Relaxed structures from a DFT study of Sn on Al's site in AlN (P63mc)

They can include metastable forms, forms that only their symmetry keeps from distorting, and reference structures, such as a clean host or a free molecule. Many lattices were held, and may come from another functional. Learned potentials proposed many of the starting structures, and made any amorphous part.

A supercell with the defect (79 Al, 80 N and 1 Sn atoms, net moment 1 μB), relaxed in HSE06:
160
Lattice="-12.4285 0 0 6.2142 -5.3817 9.9579 -1.5536 13.4542 0" pbc="T T T"
Al -9.319 1.816 0.002
Al -3.114 1.798 -0.001
Al -10.877 4.489 0
Al -7.758 4.485 0.002
Al -1.572 4.508 0
Al -9.307 7.148 0.004
Al -12.427 7.171 0
Al -6.209 7.177 0
Al -3.113 7.179 -0.001
Al -1.552 9.849 0.006
Al -4.657 9.872 0.002
Sn -12.296 12.63 0.047
Al -6.205 12.558 0.001
Al -3.119 12.566 0.009
N -7.776 -0.909 1.906
N -4.662 -0.896 1.899
N -1.555 -0.901 1.908
N -9.336 1.795 1.911
N -6.223 1.784 1.895
N -3.107 1.789 1.9
N 0.001 1.795 1.902
N -10.878 4.485 1.903
N -7.768 4.483 1.903
N -4.663 4.479 1.901
N -1.556 4.487 1.9
N -9.319 7.167 1.904
N -6.213 7.175 1.903
N -3.109 7.172 1.9
N 0.002 7.179 1.9
N -10.875 9.868 1.895
N -7.769 9.864 1.901
N -4.661 9.869 1.903
N -1.556 9.866 1.905
N -10.912 -0.917 2.194
Al -7.779 0.891 2.49
Al -4.665 0.896 2.487
Al -1.553 0.896 2.497
Al -9.323 3.593 2.493
Al -6.219 3.579 2.481
Al -3.105 3.584 2.483
Al -0.003 3.594 2.494
Al -10.876 6.278 2.491
Al -7.764 6.276 2.491
Al -4.661 6.274 2.486
Al -1.551 6.279 2.485
Al -9.321 8.963 2.484
Al -6.214 8.969 2.487
Al -3.11 8.964 2.483
Al 0.001 8.972 2.495
Al -7.766 11.661 2.486
Al -4.668 11.664 2.49
Al -10.883 0.926 2.566
Al -10.856 11.641 2.562
Al -1.605 11.631 2.575
N -9.305 -1.809 4.443
N -6.216 -1.785 4.383
N -3.113 -1.785 4.386
N -7.775 0.896 4.393
N -4.663 0.898 4.388
N -1.55 0.895 4.397
N 1.55 0.922 4.447
N -9.321 3.593 4.395
N -6.22 3.579 4.377
N -3.099 3.581 4.379
N -0.001 3.59 4.395
N -7.762 6.28 4.394
N -4.659 6.273 4.389
N -1.546 6.277 4.381
N 1.555 6.278 4.391
N -9.329 8.964 4.379
N -6.216 8.973 4.39
N -3.105 8.967 4.376
N -0.001 8.97 4.396
N -0.035 -1.814 4.456
Al -4.66 4.464 4.949
Al -7.762 -0.894 4.998
Al -4.664 -0.896 4.979
Al -1.571 -0.894 5.008
Al 1.545 -0.901 4.97
Al -9.317 1.804 5
Al -6.217 1.789 4.977
Al -3.108 1.791 4.978
Al -0.009 1.804 5.005
Al -7.764 4.482 4.973
Al -1.555 4.486 4.977
Al 1.553 4.485 4.983
Al -9.321 7.175 4.973
Al -6.209 7.177 4.972
Al -3.097 7.176 4.956
Al 0.002 7.173 4.98
Al -7.782 9.875 4.953
Al -4.651 9.874 4.958
Al -1.559 9.85 5.004
Al 1.555 9.854 5.001
N -6.243 -3.569 6.838
N -3.088 -3.574 6.847
N -4.657 4.447 6.833
N -3.084 7.182 6.843
N 0.003 -3.597 6.895
N 3.103 -3.594 6.895
N -7.771 -0.888 6.89
N -4.662 -0.9 6.88
N -1.559 -0.893 6.898
N 1.55 -0.897 6.881
N -6.215 1.788 6.878
N -3.105 1.785 6.877
N -0.005 1.8 6.897
N 3.11 1.801 6.895
N -7.762 4.483 6.874
N -1.553 4.484 6.879
N 1.557 4.487 6.884
N -9.317 7.179 6.874
N -6.197 7.184 6.886
N 0.007 7.173 6.879
Al -4.616 6.242 7.38
Al -7.764 6.279 7.441
Al -6.222 9.024 7.384
Al -6.22 -1.786 7.469
Al -3.108 -1.793 7.478
Al -0.001 -1.796 7.467
Al 3.103 -1.791 7.466
Al -7.768 0.902 7.477
Al -4.659 0.895 7.468
Al -1.554 0.897 7.481
Al 1.553 0.897 7.467
Al -6.208 3.582 7.458
Al -3.102 3.577 7.464
Al 0.002 3.593 7.476
Al 3.111 3.593 7.473
Al -1.548 6.279 7.469
Al 1.559 6.281 7.468
Al -3.109 8.966 7.458
Al 0 8.963 7.478
Al 3.108 8.973 7.466
N -4.708 -4.24 9.238
N -4.468 6.113 9.231
N -7.807 6.254 9.346
N -1.56 -4.489 9.359
N 1.554 -4.486 9.375
N 4.659 -4.478 9.372
N -3.096 -1.772 9.377
N 0.002 -1.799 9.371
N 3.103 -1.79 9.371
N -6.24 -1.743 9.369
N -4.658 0.898 9.369
N -1.539 0.89 9.377
N 1.554 0.896 9.371
N 4.654 0.914 9.374
N -3.072 3.539 9.366
N -6.208 3.583 9.365
N 0.01 3.59 9.374
N 3.107 3.591 9.374
N -1.525 6.278 9.371
N 1.561 6.284 9.37
Al -4.619 4.413 9.948
Al -0.004 -3.593 9.951
Al -6.256 -3.518 9.955
Al 1.55 -0.898 9.956
Al -1.546 4.481 9.955
Al -3.085 7.165 9.955
